- titanium digermanide, (0001) slab, ~11 Å thick, outermost Ti replaced by V: HSE06 hybrid DFT magnetization M 0.2 Bohr magnetons per atom
- AuYO2(10-10) slab (space group P63/mmc), film thickness 6.1 Å: r2SCAN meta-GGA electron affinity χ 2.5 eV
- Al3InP3Sb(11-20) slab (space group R3m), film thickness 4.1 Å: r2SCAN+D3(BJ) (remark: doubtful: it includes the strain energy of another functional's geometry) surface energy σ 0.7 J/m2
- TiLaNO2 (space group P1), As substituting for O (site 6 of 8), with 12.5% arsenic: r2SCAN meta-GGA (remark: doubtful: the moment doesn't fit the electron count, so bands are partly filled on this k-mesh) net magnetic moment of the simulation cell (spin only) 0.879 μB, maximum site-projected spin moment 0.358 μB
- HgZn3S4 (space group R3m), neutral Zn vacancy (site 6 of 6), 48-atom cell: r2SCAN meta-GGA average displacement of first-nearest-neighbor atoms away from the defect site -0.061 Å, largest displacement of a host atom 0.248 Å
- Pt5Y2Si2 (space group P4/mmm): r2SCAN meta-GGA unit cell dimension a 4.145 Å, c lattice constant 8.976 Å
- AuPtCa2 (space group P21/m): SevenNet-l3i5 (machine-learned potential) (remark: without LO-TO splitting) highest phonon wavenumber at q = 0 (without LO–TO splitting) 184 cm^-1
- TaNbS4 (space group I41md): GGA-PBEsol atomic volume 20 A^3/atom
- AlGaSeS (space group P3m1), two-dimensional crystal, 1-layer: PET-OMAD-S+D3(BJ) (machine-learned potential) energy of cleavage 0.5 J/m2
- Zr3La4O12 (space group R-3), N substituting for O (4-fold site), 1 out of 24: SevenNet-0 (machine-learned potential) energy of substitution 4.8 eV
- Ga2Rh3Mn (space group P-3m1): HSEsol electronic DOS in a window of about ±0.2 eV centered on the Fermi energy 0.156 states/eV per atom, spin polarization near the Fermi level -9.42 %, maximum site-projected spin moment 4.206 μB
- Ti2SiAs3 (space group P-4m2), neutral Si vacancy, calculated in a cell of 24 atoms: r2SCAN meta-GGA average displacement of first-nearest-neighbor atoms away from the defect site -0.011 Å, largest displacement of a host atom 0.076 Å
- VTa2N3 (space group P-6m2): optPBE-vdW electronic DOS in a window of about ±0.4 eV centered on the Fermi energy 0.131 states/eV per atom
- Bi2Te3-type indium sesquitelluride, Mg substituting for In, 1 out of 14: PET-MAD-S 1.6 (machine-learned potential) (remark: doubtful: it includes the strain energy of another functional's geometry) energy of substitution -0.6 eV
- Ga2MnMg6(10-10) slab (space group P-62m), film thickness 6.9 Å: GGA-PBEsol (remark: not the ground state) work function φ 3.9 eV
- TiV4Cr (space group C2/m), (010) surface, 10.4 Å film: GGA-PBEsol surface energy σ 2.5 J/m2
- CdBeSe2 (space group I-42d), B substituting for Be, 1 out of 8: GGA-PBEsol energy of substitution 3.3 eV
- Rh5Ru3 (space group Pmm2): PBEsol+DMFT theoretical band gap 0.0 eV
- Zr2Sb(100) slab (space group I4/mmm), film thickness 6.1 Å: r2SCAN+SOC electronic DOS in a window of about ±0.2 eV centered on the Fermi energy 1.318 states/eV per atom
- potassium tetraiodoaurate(III) (space group P21/c), (001) slab, film thickness 6.8 Å: HSE06 hybrid DFT average nearest-neighbor distance 2.779 Å, slab thickness d between the centres of the outermost atoms 4.603 Å, shortest interatomic distance 2.632 Å
- GaAu2Mn(110) slab (space group Fm-3m), film thickness 4.5 Å: DFT-LDA (remark: doubtful: it includes the strain energy of another functional's geometry) surface energy σ 1.2 J/m2
- Cs2Pb2STe2 (space group C2/m), (010) surface, 5.2 Å film: r2SCAN meta-GGA ionization energy 3.7 eV
- AlGa2N3 (space group Pm), Hg substituting for Al (site 2 of 2), 1 out of 8: r2SCAN meta-GGA energy of substitution 7.4 eV
- VNbO5 (space group Pnma): vdW-DF-C09 (remark: doubtful: it includes the strain energy of another functional's geometry) E_form -2.7 eV per atom